When tetragonal AgIn2PSe2 (#119) is calculated with r²SCAN, the hole effective mass (harmonic mean over directions) is 0.143 m0.

When a neutral H interstitial in Cd6SnO8 (Fm-3m) (30-atom cell, from the pure elements) is calculated with rVV10 (remark: doubtful: it includes the strain energy of another functional's geometry), the ΔEf is 0.06 eV.

We ran HSE on Au substituting for Ag (site 2 of 2) in LiAg2SbSe4 (I-4) (1 in 8) and found that its calculated electronic gap between occupied and empty levels is 1.010 eV.

When triclinic Pt4SSe5Te2 (#1) is calculated with HSE, the mean density of states in a window of roughly ±0.4 eV centred on EF is 0.181 states/eV per atom.

When the (11-20) surface of rhombohedral Ga4BP5 (#160) (slab thickness = 7.4 Å) is calculated with HSE, the calculated lowest direct bandgap is 1.926 eV.

We ran r²SCAN on a neutral Cu-on-Ge antisite in Cu5Ge (Cmmm) (36-atom cell) and found that its avg. 1NN radial relaxation around the defect (+ outward, − inward) is -0.020 Å and its max. displacement of host atoms is 0.037 Å.

When Pb incorporated on the Ge sublattice in antiperovskite Ca3GeN (on 1 of 8 sublattice sites) is calculated with r²SCAN, the substitution energy E_sub is -0.31 eV.

When the neutral Pd vacancy in tetragonal Y2PdAg (#123) (32-atom simulation cell) is calculated with N12, the mean density of states in a window of roughly ±0.4 eV centred on EF is 0.801 states/eV per atom.

When the (11-20) surface of rhombohedral LaIrAl2 (#160) (slab thickness = 8.7 Å) is calculated with LDA, the E_vac − EF is 3.93 eV.

We ran r²SCAN on the (010) surface of NbW3Mo2 (Imma) (9.5 Å film) and found that its average nearest-neighbour interatomic distance is 2.596 Å, its height difference between the highest and lowest nuclei in the film is 7.798 Å and its smallest interatomic separation is 2.501 Å.

We ran PBEsol+DMFT on the (11-20) surface of hexagonal TiBiSe2 (#187) (slab thickness = 5.2 Å) and found that its max. long-lived d moment (PM state) is 0.164 μ_B, its maximum instantaneous local moment of a d shell is 1.527 μ_B and its ratio of the quasiparticle effective mass to the band mass is 1.200.

When the (110) surface of tetragonal SrSiAs2 (#122) (slab thickness = 12.6 Å) is calculated with PBEsol+D3(BJ) (remark: doubtful: it includes the strain energy of another functional's geometry), the specific surface energy is 0.89 J/m².

When orthorhombic Sc3HfZr2Ru3Ir3 (#44) is calculated with r²SCAN, the mean atomic volume is 16.9 Å³/atom.

When In incorporated on the Si sublattice in monoclinic Hf3Ni4Ge2Si2 (#12) (on 1 of 6 sublattice sites) is calculated with HISS, the mean density of states in a window of roughly ±0.4 eV centred on EF is 0.241 states/eV per atom.

When a two-dimensional crystal of monoclinic BiSb3Se4Te2 (#8) (3 layers thick) is calculated with HSE06+D3 (remark: doubtful: the cell may not be fully relaxed), the thickness excluding van der Waals radii is 27.20 Å and the mean spacing of neighbouring layers is 9.991 Å.

When rhombohedral KBiTe2 (#166) is calculated with r2SCAN+D4, the mean atomic volume is 36.7 Å³/atom.